Relaxed structures from a DFT study of these cases, among others:
- the reaction YCl2* + F* + HCl(g) → YCl3* + HF(g) at the added Y atom (originally bonded to 6 F) on YF3(010) with one added YF3 unit
- the reaction YCl3* → YCl3(g) at the added Y atom (originally bonded to 6 F) on YF3(010) with one added YF3 unit
- the reaction Y* + 3 F* → YF3(g) at the added Y atom (originally bonded to 6 F) on YF3(010) with one added YF3 unit
- the reaction Y* + 3 F* + 3 HCl(g) → YCl3(g) + 3 HF(g) at the added Y atom (originally bonded to 6 F) on YF3(010) with one added YF3 unit
- the etch reaction YF3(s) + 3 HCl(g) → YCl3(g) + 3 HF(g) of bulk YF3 (Pnma)
- the reaction YCl2* + F* + SiCl4(g) → YCl3* + SiFCl3(g) at the added Y atom (originally bonded to 6 F) on YF3(010) with one added YF3 unit
- the reaction Y* + 3 F* + 3 SiCl4(g) → YCl3(g) + 3 SiFCl3(g) at the added Y atom (originally bonded to 6 F) on YF3(010) with one added YF3 unit
- the added Y atom (originally bonded to 6 F) carrying 2 Cl (the surface has 2 F fewer) on YF3(010) with one added YF3 unit

They can include metastable forms and reference structures, such as a clean host or a free molecule. Learned potentials proposed many of the starting structures, and made any amorphous part.

A slab (Cl3F108Y37), relaxed in r2SCAN+rVV10 with the first 36 atoms held:
148
Lattice="13.0249 0 0 4.3416 12.7437 0 0 0 32.5" pbc="T T F"
F 1.567 1.014 6
F 5.909 1.014 6
F 10.25 1.014 6
F 4.946 4.2 6
F 9.287 4.2 6
F 13.629 4.2 6
F 5.909 7.386 6
F 10.25 7.386 6
F 14.592 7.386 6
F 4.946 10.572 6
F 9.287 10.572 6
F 13.629 10.572 6
F 3.89 0.137 7.216
F 8.231 0.137 7.216
F 12.573 0.137 7.216
F 2.623 3.323 7.216
F 6.965 3.323 7.216
F 11.306 3.323 7.216
F 3.889 6.509 7.216
F 8.231 6.509 7.216
F 12.573 6.509 7.216
F 6.965 9.695 7.216
F 11.306 9.695 7.216
F 15.648 9.695 7.216
Y 4.694 2.387 7.258
Y 9.035 2.386 7.258
Y 13.377 2.387 7.258
Y 6.161 5.572 7.258
Y 10.502 5.572 7.258
Y 14.844 5.572 7.258
Y 4.694 8.758 7.258
Y 9.035 8.758 7.258
Y 13.377 8.758 7.258
Y 6.161 11.944 7.258
Y 10.502 11.944 7.258
Y 14.844 11.944 7.258
F 1.618 1.059 8.564
F 5.961 1.063 8.584
F 10.297 1.061 8.572
F 4.899 4.244 8.58
F 9.237 4.234 8.584
F 13.581 4.242 8.574
F 5.964 7.421 8.574
F 10.301 7.427 8.572
F 14.641 7.421 8.57
F 4.893 10.617 8.563
F 9.24 10.616 8.569
F 13.569 10.62 8.566
F 8.156 2.145 9.428
F 12.5 2.144 9.389
F 3.813 2.156 9.383
F 2.7 5.321 9.394
F 7.038 5.315 9.406
F 11.375 5.328 9.384
F 3.817 8.502 9.372
F 8.171 8.509 9.386
F 12.506 8.513 9.38
F 7.048 11.701 9.375
F 11.371 11.715 9.405
F 15.712 11.698 9.377
Y 2.456 0.826 10.656
Y 6.805 0.845 10.723
Y 11.14 0.827 10.683
F 1.804 3.049 10.704
F 6.123 3.046 10.726
F 10.47 3.04 10.709
Y 4.066 4.03 10.702
Y 8.393 4.012 10.733
Y 12.728 4.021 10.684
F 4.722 6.224 10.696
F 9.046 6.231 10.711
F 13.394 6.229 10.682
Y 2.457 7.197 10.678
Y 6.812 7.195 10.69
Y 11.146 7.21 10.678
F 6.138 9.411 10.657
F 10.495 9.432 10.675
F 14.818 9.412 10.663
Y 4.05 10.38 10.657
Y 8.402 10.388 10.678
Y 12.739 10.392 10.676
F 4.716 12.6 10.665
F 9.079 12.609 10.709
F 13.394 12.612 10.682
F 3.878 2.1 11.924
F 3.817 8.505 11.945
F 7.039 11.688 11.948
F 15.714 11.675 11.948
F 12.51 2.132 11.967
F 2.702 5.318 11.981
F 6.987 5.306 12.007
F 11.33 5.327 11.955
F 8.169 8.529 11.959
F 12.527 8.509 11.959
F 11.392 11.718 11.996
F 8.116 2.151 12.061
F 4.895 10.611 12.748
F 10.294 1.023 12.782
F 1.662 1.061 12.756
F 13.516 4.284 12.79
F 14.655 7.409 12.79
F 5.979 7.466 12.788
F 10.332 7.472 12.781
F 9.275 10.603 12.792
F 13.569 10.613 12.786
F 9.18 4.23 12.864
F 5.999 1.046 12.986
F 4.865 4.203 12.96
F 2.513 3.28 13.935
F 12.664 0.1 14.049
F 8.246 6.578 14.039
F 3.922 0.069 14.089
Y 4.481 2.286 14.064
Y 13.356 2.373 14.082
F 11.308 3.335 14.135
Y 10.503 5.6 14.089
Y 14.851 5.561 14.119
F 3.917 6.524 14.132
Y 13.396 8.74 14.102
Y 4.672 8.786 14.074
Y 9.011 8.752 14.104
F 11.338 9.684 14.139
F 15.632 9.671 14.102
F 6.973 9.754 14.124
Y 10.586 11.843 14.126
Y 6.155 11.936 14.075
Y 14.898 11.904 14.09
F 8.275 0.101 14.232
Y 9.129 2.346 14.24
Y 6.187 5.673 14.193
F 12.586 6.508 14.154
F 6.777 3.292 14.47
F 1.651 1.047 15.3
F 10.544 0.963 15.287
F 10.245 7.403 15.348
F 5.898 7.55 15.341
F 4.898 10.602 15.321
F 13.667 4.164 15.357
F 9.356 4.286 15.393
F 14.617 7.377 15.357
F 9.323 10.54 15.369
F 13.656 10.546 15.352
Cl 4.325 4.138 16.082
Cl 5.621 0.948 16.208
F 7.028 5.315 16.186
F 8.399 2.076 16.287
Y 6.862 3.347 16.936
Cl 6.822 3.4 19.384

A slab (Cl3F108Y37), relaxed in r2SCAN+rVV10 with the first 36 atoms held:
148
Lattice="13.0249 0 0 4.3416 12.7437 0 0 0 32.5" pbc="T T F"
F 1.567 1.014 6
F 5.909 1.014 6
F 10.25 1.014 6
F 4.946 4.2 6
F 9.287 4.2 6
F 13.629 4.2 6
F 5.909 7.386 6
F 10.25 7.386 6
F 14.592 7.386 6
F 4.946 10.572 6
F 9.287 10.572 6
F 13.629 10.572 6
F 3.89 0.137 7.216
F 8.231 0.137 7.216
F 12.573 0.137 7.216
F 2.623 3.323 7.216
F 6.965 3.323 7.216
F 11.306 3.323 7.216
F 3.889 6.509 7.216
F 8.231 6.509 7.216
F 12.573 6.509 7.216
F 6.965 9.695 7.216
F 11.306 9.695 7.216
F 15.648 9.695 7.216
Y 4.694 2.387 7.258
Y 9.035 2.386 7.258
Y 13.377 2.387 7.258
Y 6.161 5.572 7.258
Y 10.502 5.572 7.258
Y 14.844 5.572 7.258
Y 4.694 8.758 7.258
Y 9.035 8.758 7.258
Y 13.377 8.758 7.258
Y 6.161 11.944 7.258
Y 10.502 11.944 7.258
Y 14.844 11.944 7.258
F 1.615 1.06 8.563
F 5.962 1.064 8.584
F 10.297 1.061 8.573
F 4.901 4.244 8.58
F 9.244 4.233 8.59
F 13.579 4.242 8.572
F 5.964 7.419 8.574
F 10.301 7.428 8.57
F 14.64 7.42 8.57
F 4.894 10.617 8.564
F 9.237 10.616 8.57
F 13.568 10.621 8.566
F 12.496 2.143 9.388
F 3.815 2.156 9.382
F 8.161 2.152 9.432
F 2.699 5.32 9.396
F 7.046 5.31 9.41
F 11.381 5.331 9.384
F 3.817 8.499 9.37
F 8.17 8.507 9.389
F 12.506 8.514 9.378
F 7.047 11.704 9.372
F 11.37 11.718 9.404
F 15.714 11.698 9.374
Y 2.45 0.834 10.654
Y 11.141 0.823 10.683
Y 6.804 0.853 10.723
F 6.131 3.044 10.723
F 10.476 3.047 10.727
F 1.8 3.055 10.692
Y 4.075 4.029 10.703
Y 12.727 4.016 10.68
F 4.723 6.22 10.688
F 9.057 6.227 10.713
F 13.401 6.225 10.692
Y 2.458 7.195 10.675
Y 6.808 7.187 10.693
Y 11.148 7.213 10.672
F 6.134 9.407 10.657
F 10.49 9.431 10.67
F 14.819 9.41 10.657
Y 4.048 10.376 10.655
Y 8.393 10.388 10.678
Y 12.733 10.395 10.675
F 4.713 12.604 10.67
F 9.073 12.614 10.719
F 13.395 12.609 10.681
Y 8.406 4.016 10.755
F 3.853 2.111 11.921
F 3.821 8.495 11.945
F 7.012 11.694 11.936
F 15.717 11.668 11.943
F 8.147 2.148 12.049
F 12.514 2.126 11.967
F 2.716 5.324 11.996
F 7.012 5.306 12.007
F 11.336 5.329 11.955
F 8.148 8.52 11.965
F 12.523 8.509 11.955
F 11.377 11.726 11.989
F 4.881 10.607 12.746
F 10.31 1.004 12.782
F 1.682 1.113 12.773
F 13.534 4.258 12.781
F 5.95 7.425 12.788
F 14.669 7.431 12.791
F 10.317 7.48 12.768
F 9.265 10.592 12.782
F 13.58 10.607 12.774
F 4.898 4.155 12.936
F 6.001 1.085 13.007
F 9.196 4.243 12.962
F 3.907 0.028 14.037
F 12.677 0.113 14.04
Y 4.408 2.263 14.079
Y 13.327 2.386 14.099
F 11.277 3.329 14.101
F 2.529 3.375 14.093
Y 10.534 5.645 14.09
Y 14.808 5.588 14.111
F 12.594 6.529 14.099
F 8.261 6.55 14.099
Y 4.676 8.778 14.072
Y 8.985 8.752 14.106
Y 13.384 8.762 14.101
F 11.344 9.72 14.12
F 15.633 9.659 14.101
F 6.954 9.766 14.103
Y 6.141 11.941 14.063
Y 10.565 11.854 14.119
Y 14.911 11.886 14.09
F 8.295 0.052 14.17
Y 9.127 2.284 14.236
Y 6.169 5.622 14.209
F 3.912 6.419 14.245
F 7.081 3.406 14.398
F 10.564 0.935 15.295
F 1.676 1.072 15.288
F 13.575 4.208 15.342
F 10.304 7.472 15.313
F 5.921 7.576 15.31
F 4.883 10.606 15.309
F 14.586 7.392 15.363
F 9.307 10.532 15.358
F 13.669 10.545 15.358
F 4.893 3.805 15.571
Cl 5.5 0.912 16.19
F 8.234 1.839 16.172
Cl 9.576 4.346 16.207
F 6.775 5.362 16.265
Y 6.831 3.312 16.817
Cl 6.398 3.233 19.233

A slab (Cl3F108Y37), relaxed in r2SCAN+rVV10 with the first 36 atoms held:
148
Lattice="13.0249 0 0 4.3416 12.7437 0 0 0 32.5" pbc="T T F"
F 1.567 1.014 6
F 5.909 1.014 6
F 10.25 1.014 6
F 4.946 4.2 6
F 9.287 4.2 6
F 13.629 4.2 6
F 5.909 7.386 6
F 10.25 7.386 6
F 14.592 7.386 6
F 4.946 10.572 6
F 9.287 10.572 6
F 13.629 10.572 6
F 3.89 0.137 7.216
F 8.231 0.137 7.216
F 12.573 0.137 7.216
F 2.623 3.323 7.216
F 6.965 3.323 7.216
F 11.306 3.323 7.216
F 3.889 6.509 7.216
F 8.231 6.509 7.216
F 12.573 6.509 7.216
F 6.965 9.695 7.216
F 11.306 9.695 7.216
F 15.648 9.695 7.216
Y 4.694 2.387 7.258
Y 9.035 2.386 7.258
Y 13.377 2.387 7.258
Y 6.161 5.572 7.258
Y 10.502 5.572 7.258
Y 14.844 5.572 7.258
Y 4.694 8.758 7.258
Y 9.035 8.758 7.258
Y 13.377 8.758 7.258
Y 6.161 11.944 7.258
Y 10.502 11.944 7.258
Y 14.844 11.944 7.258
F 1.617 1.056 8.561
F 5.966 1.064 8.58
F 10.297 1.06 8.572
F 4.9 4.247 8.578
F 9.237 4.236 8.585
F 13.58 4.243 8.572
F 5.966 7.422 8.577
F 10.302 7.43 8.571
F 14.641 7.423 8.569
F 4.893 10.615 8.565
F 9.241 10.613 8.571
F 13.572 10.619 8.569
F 8.162 2.148 9.43
F 12.5 2.142 9.384
F 3.812 2.159 9.371
F 2.7 5.323 9.392
F 7.038 5.317 9.416
F 11.374 5.332 9.383
F 3.816 8.501 9.374
F 8.173 8.509 9.397
F 12.506 8.517 9.384
F 7.046 11.693 9.375
F 11.374 11.711 9.404
F 15.714 11.697 9.379
Y 2.454 0.822 10.644
Y 6.812 0.844 10.713
Y 11.142 0.826 10.682
F 10.477 3.042 10.713
F 1.803 3.051 10.695
F 6.126 3.051 10.722
Y 4.069 4.036 10.695
Y 8.395 4.016 10.739
Y 12.726 4.021 10.679
F 4.728 6.223 10.692
F 9.043 6.238 10.716
F 13.397 6.232 10.68
Y 2.455 7.199 10.676
Y 6.812 7.193 10.705
Y 11.145 7.214 10.678
F 6.137 9.404 10.665
F 10.495 9.434 10.684
F 14.824 9.414 10.67
Y 4.053 10.376 10.661
Y 8.406 10.387 10.686
Y 12.74 10.395 10.683
F 4.722 12.591 10.663
F 9.077 12.604 10.692
F 13.398 12.613 10.682
F 3.871 2.102 11.889
F 11.331 5.337 11.949
F 12.532 2.12 11.952
F 2.713 5.328 11.981
F 6.997 5.302 12.031
F 3.827 8.49 11.951
F 8.162 8.536 11.985
F 12.528 8.509 11.966
F 7.046 11.686 11.954
F 11.399 11.721 12.003
F 15.725 11.678 11.951
F 8.117 2.161 12.07
F 1.683 1.047 12.756
F 10.298 1.027 12.781
F 13.508 4.297 12.776
F 5.971 7.427 12.812
F 14.668 7.418 12.794
F 10.325 7.479 12.782
F 4.905 10.589 12.755
F 9.28 10.625 12.805
F 13.582 10.615 12.786
F 5.974 1.047 12.896
F 9.187 4.246 12.862
F 4.871 4.201 12.98
F 2.496 3.283 13.869
F 12.674 0.092 14.05
Y 4.46 2.252 14.014
F 3.93 0.05 14.14
Y 13.371 2.37 14.066
F 11.335 3.322 14.09
Y 10.528 5.605 14.088
Y 14.848 5.56 14.11
F 12.603 6.514 14.147
F 8.249 6.575 14.097
Y 4.671 8.763 14.082
Y 9.042 8.778 14.121
Y 13.398 8.752 14.107
F 11.344 9.721 14.142
F 15.639 9.67 14.101
F 6.993 9.754 14.147
Y 6.153 11.92 14.08
Y 10.572 11.91 14.136
Y 14.901 11.912 14.09
F 8.275 0.106 14.226
Y 9.144 2.366 14.247
Y 6.223 5.642 14.24
F 3.941 6.451 14.21
F 6.763 3.348 14.506
F 1.666 1.045 15.291
F 10.552 0.973 15.286
F 13.675 4.16 15.346
F 10.283 7.421 15.341
F 5.917 7.541 15.345
F 4.9 10.581 15.323
F 9.441 4.265 15.374
F 14.629 7.385 15.351
F 9.351 10.584 15.391
F 13.671 10.555 15.359
F 5.776 1.112 15.536
F 8.338 1.982 16.25
Cl 4.161 3.827 16.159
Y 6.543 2.782 16.946
Cl 7.067 5.317 16.885
Cl 6.119 1.862 19.175

A slab (Cl3F108Y37), relaxed in r2SCAN+rVV10 with the first 36 atoms held:
148
Lattice="13.0249 0 0 4.3416 12.7437 0 0 0 32.5" pbc="T T F"
F 1.567 1.014 6
F 5.909 1.014 6
F 10.25 1.014 6
F 4.946 4.2 6
F 9.287 4.2 6
F 13.629 4.2 6
F 5.909 7.386 6
F 10.25 7.386 6
F 14.592 7.386 6
F 4.946 10.572 6
F 9.287 10.572 6
F 13.629 10.572 6
F 3.89 0.137 7.216
F 8.231 0.137 7.216
F 12.573 0.137 7.216
F 2.623 3.323 7.216
F 6.965 3.323 7.216
F 11.306 3.323 7.216
F 3.889 6.509 7.216
F 8.231 6.509 7.216
F 12.573 6.509 7.216
F 6.965 9.695 7.216
F 11.306 9.695 7.216
F 15.648 9.695 7.216
Y 4.694 2.387 7.258
Y 9.035 2.386 7.258
Y 13.377 2.387 7.258
Y 6.161 5.572 7.258
Y 10.502 5.572 7.258
Y 14.844 5.572 7.258
Y 4.694 8.758 7.258
Y 9.035 8.758 7.258
Y 13.377 8.758 7.258
Y 6.161 11.944 7.258
Y 10.502 11.944 7.258
Y 14.844 11.944 7.258
F 1.617 1.056 8.561
F 5.966 1.064 8.58
F 10.297 1.06 8.572
F 4.9 4.247 8.578
F 9.237 4.236 8.585
F 13.58 4.243 8.572
F 5.966 7.422 8.577
F 10.302 7.43 8.571
F 14.641 7.423 8.569
F 4.893 10.615 8.565
F 9.241 10.613 8.571
F 13.571 10.619 8.569
F 8.162 2.149 9.43
F 12.5 2.142 9.384
F 3.812 2.159 9.371
F 2.7 5.323 9.392
F 7.038 5.317 9.416
F 11.374 5.332 9.383
F 3.816 8.501 9.373
F 8.173 8.508 9.397
F 12.506 8.517 9.384
F 7.046 11.693 9.375
F 11.374 11.711 9.405
F 15.714 11.697 9.379
Y 2.454 0.822 10.644
Y 6.812 0.844 10.713
Y 11.142 0.826 10.682
F 10.477 3.042 10.713
F 1.803 3.051 10.695
F 6.126 3.051 10.721
Y 4.069 4.036 10.695
Y 8.395 4.016 10.739
Y 12.726 4.021 10.679
F 4.727 6.224 10.692
F 9.043 6.238 10.716
F 13.397 6.232 10.68
Y 2.455 7.199 10.676
Y 6.812 7.193 10.705
Y 11.145 7.214 10.678
F 6.137 9.404 10.665
F 10.496 9.434 10.684
F 14.824 9.414 10.67
Y 4.053 10.376 10.661
Y 8.406 10.387 10.686
Y 12.739 10.395 10.683
F 4.723 12.591 10.663
F 9.077 12.604 10.692
F 13.398 12.613 10.682
F 3.871 2.102 11.889
F 11.331 5.337 11.949
F 12.532 2.119 11.952
F 2.713 5.328 11.981
F 6.997 5.302 12.031
F 3.827 8.49 11.95
F 8.162 8.536 11.985
F 12.528 8.509 11.966
F 7.046 11.685 11.954
F 11.398 11.722 12.003
F 15.726 11.678 11.951
F 8.117 2.161 12.07
F 1.683 1.047 12.756
F 10.298 1.027 12.781
F 13.508 4.297 12.776
F 5.972 7.427 12.813
F 14.668 7.418 12.793
F 10.325 7.479 12.782
F 4.905 10.59 12.755
F 9.28 10.624 12.805
F 13.582 10.615 12.786
F 5.974 1.048 12.897
F 9.188 4.246 12.862
F 4.872 4.201 12.979
F 2.496 3.283 13.869
Y 4.459 2.252 14.013
F 3.931 0.05 14.14
F 12.675 0.093 14.05
Y 13.371 2.37 14.066
F 11.336 3.321 14.089
Y 10.528 5.605 14.088
Y 14.848 5.56 14.11
F 12.603 6.514 14.147
F 8.249 6.575 14.097
Y 4.671 8.763 14.082
Y 9.042 8.778 14.122
Y 13.398 8.752 14.107
F 11.344 9.721 14.142
F 15.64 9.671 14.1
F 6.993 9.753 14.147
Y 6.154 11.92 14.08
Y 10.571 11.91 14.136
Y 14.902 11.911 14.091
F 8.274 0.106 14.226
Y 9.144 2.366 14.247
Y 6.222 5.642 14.241
F 3.94 6.453 14.207
F 6.768 3.35 14.506
F 1.668 1.045 15.291
F 10.552 0.973 15.286
F 13.675 4.16 15.346
F 10.283 7.421 15.342
F 5.915 7.54 15.346
F 4.9 10.581 15.323
F 9.444 4.264 15.375
F 14.629 7.385 15.352
F 9.351 10.584 15.392
F 13.672 10.554 15.359
F 5.773 1.118 15.537
Cl 4.168 3.84 16.152
F 8.339 1.981 16.25
Y 6.546 2.786 16.946
Cl 7.074 5.32 16.886
Cl 6.115 1.867 19.174
